DFT results

Within r2SCAN, CsCl-type TlY is found to have a bulk modulus of 61 GPa.

Within the RPA on the volume (on PBEsol's orbitals), Li2TiSiO5 [P4/nmm] is found to have a RPA equilibrium volume of 10.13 Å³ per atom.

BNU [Cmcm] was studied in r2SCAN, where its modulus of rigidity equals 145 GPa and its elastic modulus equals 348 GPa.

Within HSEsol, CaCuLuS3 [P2_1/m] is found to have an average volume per atom of 20.1 Å³ per atom.

Within r2SCAN, AlB2Sc2 [Cmmm] is found to have a magnetization M of 0.00 μ_B/atom.

Within r2SCAN+U, FeO6Sb2 [P4_2/mnm] is found to have a bulk modulus of 197 GPa.

B3Co6Pr [R32] was studied in PBE (remark: 4f moments left out), where its maximum local magnetic moment equals 0.45 μ_B, its magnetization equals 0.13 T, its spin polarization ratio at the Fermi energy (absolute value) equals 28 % and its energy of the lowest non-ferromagnetic order relative to the ferromagnetic state equals 0.0 meV per magnetic atom.

Within r2SCAN, As4Os3Sb2 [P2_1/c] is found to have a calculated band gap of 0.64 eV.